* rhombohedral MgZn₄O₅ (R3m, rhombohedral): DFT-LDA hole eff. mass (directional harmonic avg.) 0.488 m_0
* ZrSiC2 (R3m): GLLB-SC hole eff. mass (directional harmonic avg.) 0.999 m_0
* SnGeSi4N8 (Pm), -1.2% uniaxial strain along [100]: PBE+D3 hole eff. mass (directional harmonic avg.) 1.422 m_0
* orthorhombic ScBa₂TaO₆ (Amm2, orthorhombic): DFT (PBE) hole eff. mass (directional harmonic avg.) 1.647 m_0
* monoclinic W₂SSe₃ (C2/m, monoclinic): SCAN hole eff. mass (directional harmonic avg.) 0.837 m_0
* orthorhombic MgPbO₂ (Amm2, orthorhombic): PBE+D3(BJ) hole eff. mass (directional harmonic avg.) 0.728 m_0
* SiC (P-6m2), +2% uniaxial strain along [1-100], other dimensions held: rev-vdW-DF2 (remark: doubtful) hole eff. mass (directional harmonic avg.) 0.726 m_0 [experiment: unstrained SiC (4H, P63mc): hole mass = 1 m_e (300 K)]
* rhombohedral Cd₃Zn₂O₅ (R3̄m, rhombohedral), using the Mg₃Zn₂O₅ cell parameters: DFT (PBEsol) hole eff. mass (directional harmonic avg.) 0.627 m_0
* cotunnite (lead(II) chloride) (Pnma, orthorhombic): GLLB-SC hole eff. mass (directional harmonic avg.) 1.733 m_0
* orthorhombic zinc metasilicate (ZnSiO₃) (Ibam, orthorhombic), uniaxially strained by +1% along [010]: GLLB-SC hole eff. mass (directional harmonic avg.) 1.787 m_0
* tetragonal scandium oxysulfide (Sc₂O₂S) (I4/mmm, tetragonal): DFT (PBE) hole eff. mass (directional harmonic avg.) 0.638 m_0
* trigonal Mo₂SeTe₃ (P3m1, trigonal), +1.5% equibiaxial strain in (0001), other strain components zero: PBE+D3(BJ) hole eff. mass (directional harmonic avg.) 1.321 m_0, strain energy per atom 5.308 meV/atom, mean in-plane stress (negative in compression) 2.514 GPa
* Sr2AlNbO6 (P4/mmm), +1.5% uniaxial strain along [100]: DFT (PBEsol) (remark: doubtful) hole eff. mass (directional harmonic avg.) 1.246 m_0
* Pb2ZrTiO6 (Pmm2), +1.5% uniaxial strain along [100]: optB86b-vdW hole eff. mass (directional harmonic avg.) 0.530 m_0
* ScFeO3 (R-3): DFT (PBEsol) (remark: doubtful) hole eff. mass (directional harmonic avg.) 6.206 m_0
* Sb2Se2Te, sheet, +1.5% uniaxial strain in its plane, at right angles to a shortest lattice vector: r2SCAN+D4 hole eff. mass (directional harmonic avg.) 0.669 m_0
* orthorhombic SnTeO₄ (Cmmm, orthorhombic): DFT (PBEsol) hole eff. mass (directional harmonic avg.) 0.616 m_0
* Na2ZnO2 (Ibam): PBEsol+D3(BJ) (remark: doubtful) hole eff. mass (directional harmonic avg.) 1.323 m_0
* hexagonal HfSiC₂ (P6₃mc, hexagonal): DFT (PBEsol) hole eff. mass (directional harmonic avg.) 0.359 m_0, polycrystalline shear modulus in the Voigt-Reuss-Hill approximation 56.52 GPa, modulus of elasticity (Hill average) 152.8 GPa, second-order elastic constant C11 290.4 GPa, second-order elastic constant C12 99.24 GPa
* monoclinic LiMoP₂O₈ (P2₁/c, monoclinic): DFT (PBE) (remark: doubtful: the gap is so narrow that the bands may be inverted) hole eff. mass (directional harmonic avg.) 2.533 m_0
* orthorhombic B₃P₂N (Cmc2₁, orthorhombic): DFT (PBEsol) hole eff. mass (directional harmonic avg.) 0.341 m_0, polycrystalline shear modulus in the Voigt-Reuss-Hill approximation 183.3 GPa, modulus of elasticity (Hill average) 423.2 GPa, VRH Poisson's ratio 0.154, Vickers hardness predicted by an empirical model 27.68 GPa
* monoclinic Zn₂HfTiO₆ (C2/m, monoclinic): RPBE+U (remark: doubtful) hole eff. mass (directional harmonic avg.) 1.982 m_0
* trigonal W₄SeTe₇ (P3m1, trigonal): DFT-LDA hole eff. mass (directional harmonic avg.) 1.169 m_0
* cubic BTO, +3% (001) biaxial strain: PBEsol+U hole eff. mass (directional harmonic avg.) 1.125 m_0, strain energy per atom 22.17 meV/atom, mean in-plane stress (negative in compression) 8.945 GPa
* trigonal BaSr₂Ti₂SnO₉ (P3m1, trigonal), +1% (112̄0) biaxial strain: DFT (PBE) (remark: doubtful) hole eff. mass (directional harmonic avg.) 1.222 m_0
* tetragonal RbAgS (P4/nmm, tetragonal), using the RbNaS cell parameters: PBEsol+D3(BJ) hole eff. mass (directional harmonic avg.) 0.911 m_0
* trigonal InGa₂B₃N₆ (P3m1, trigonal), at a pressure of 4.5 GPa: r2SCAN meta-GGA hole eff. mass (directional harmonic avg.) 1.033 m_0
* orthorhombic HfZr₂TiO₈ (Pmm2, orthorhombic): DFT (PBE) hole eff. mass (directional harmonic avg.) 1.502 m_0
* orthorhombic titanium orthosilicate (TiSiO₄) (Ima2, orthorhombic), at a pressure of 3 GPa: DFT (PBE) (remark: doubtful) hole eff. mass (directional harmonic avg.) 1.877 m_0
* orthorhombic silver metasilicate (Ag₂SiO₃) (Cmcm, orthorhombic): DFT (PBE) hole eff. mass (directional harmonic avg.) 1.195 m_0
* hexagonal silica (SiO₂) (P6₂22, hexagonal): MS2 (remark: doubtful) hole eff. mass (directional harmonic avg.) 2.776 m_0
* monoclinic Ga₂PAs (Cm, monoclinic): GLLB-SC hole eff. mass (directional harmonic avg.) 0.180 m_0